Computed values

1. chalcopyrite SnBeAs2: TASK calculated excess of the least direct gap over the band gap in TASK 0.24 eV